First-principles data

orthorhombic AuSc3 (#62) by r2SCAN -> formation enthalpy -0.50 eV/atom
tetragonal CuFe2S2Se2Tl (#119) by r2SCAN -> ρ_calc 5.76 g/cc, E_coh 3.77 eV/atom
orthorhombic AgHg2Pu5 (#65) by r2SCAN -> magnetic moment 3.90 μ_B/atom
tetragonal Cr2LaSi2 (#139) by r2SCAN -> G 66 GPa, Young's modulus of elasticity 160 GPa
rhombohedral Si3V4Zn (#146) by r2SCAN -> average volume per atom 13.4 Å³/atom
orthorhombic GeSeTe (#59) by r2SCAN+rVV10 -> average volume per atom 28.9 Å³/atom
orthorhombic Ga2MoO6 (#60) by r2SCAN -> average volume per atom 10.4 Å³/atom
rhombohedral Al3Nb15Sn2 (#148) by r2SCAN -> formation enthalpy -0.22 eV/atom
triclinic MgO5PSb (#2) by r2SCAN+U+rVV10 -> average volume per atom 11.9 Å³/atom
tetragonal MnNb8S8Ta7 (#99) by vdW-DF3-opt2 -> average volume per atom 16.6 Å³/atom
hexagonal BY5 (#194) by r2SCAN -> ρ_calc 4.31 g/cc, energy above the lowest-energy combination of other phases 255 meV per atom, E_coh 4.37 eV/atom, DOS at EF 0.60 per eV per atom
rhombohedral Nb3O6Y (#155) by r2SCAN -> average volume per atom 12.8 Å³/atom
GeTcO4 (Cmmm) by r2SCANh -> magnetic moment 0.00 μ_B/atom
MgCo2Ge (P63/mmc) by a learned potential, on a structure that the potential relaxed and DFT didn't -> MLIP-relaxed volume (no DFT relaxation) 13.77 Å³/atom, ΔEf with both energy and relaxation from an ML potential instead of DFT -0.086 eV/atom, ML-potential decomposition energy (negative if stable, structure relaxed by the potential and not by DFT) 140 meV per atom
orthorhombic TaZn (#74) by r2SCAN -> formation enthalpy -0.13 eV/atom
monoclinic GeMnTi6 (#12) by r2SCAN -> largest atom-resolved magnetic moment 0.49 Bohr magnetons, net magnetization 0.00 T, absolute DOS spin polarization at EF 0.00 %, energy gain of the FM state over the most stable alternative spin configuration -9 meV per magnetic atom
hexagonal C2N7Nb3Zr6 (#187) by r2SCAN -> magnetic moment 0.00 μ_B/atom
monoclinic AlBO6SiV (#5) by r2SCAN+U -> ρ_calc 3.97 g/cc
Ag2HfSiO5 (P21/c) by r2SCAN -> ρ_calc 7.33 g/cc, energy above the lowest-energy combination of other phases 43 meV per atom, E_coh 5.75 eV/atom
hexagonal Fe9P (#194) by r2SCAN -> G 51 GPa, Young's modulus of elasticity 138 GPa
monoclinic CaRuSb2Te6 (#6) by r2SCAN -> formation enthalpy -0.50 eV/atom
tetragonal Al2Fe3 (#79) by PBEsol -> average volume per atom 11.9 Å³/atom
monoclinic GeMnS3 (#5) by r2SCAN+rVV10 -> largest atom-resolved magnetic moment 4.28 Bohr magnetons, net magnetization 0.00 T, energy gain of the FM state over the most stable alternative spin configuration -83 meV per magnetic atom
hexagonal Fe6MoTi2 (#189), (0001) surface by r2SCAN -> γ_surf 2.61 J/m^2
rhombohedral C2HfNb (#166) by r2SCAN -> formation enthalpy -0.88 eV/atom
orthorhombic Co2Ge (#69) by r2SCAN (remark: the magnetic order is undecided) -> largest atom-resolved magnetic moment 1.50 Bohr magnetons, net magnetization 0.00 T, absolute DOS spin polarization at EF 0.00 %, energy gain of the FM state over the most stable alternative spin configuration -1.5 meV per magnetic atom
Be3WMo2N6 (Cm) by r2SCAN -> ρ_calc 7.39 g/cc, energy above the lowest-energy combination of other phases 183 meV per atom, E_coh 5.68 eV/atom
hexagonal CaH7Ni5 (#186) by r2SCAN -> G 36 GPa, Young's modulus of elasticity 97 GPa
hexagonal GaIn2NiO6 (#187) by r2SCAN -> formation enthalpy -1.67 eV/atom
La5Rh3Se2 (P-3m1), (10-13) surface by r2SCAN -> E_vac − EF 2.92 eV
rhombohedral Co3Fe8O16Zn (#160) by r2SCAN+U -> ρ_calc 5.20 g/cc
monoclinic BaCrMnO6 (#7) by r2SCAN+U -> largest atom-resolved magnetic moment 2.58 Bohr magnetons, net magnetization 0.00 T, energy gain of the FM state over the most stable alternative spin configuration -14 meV per magnetic atom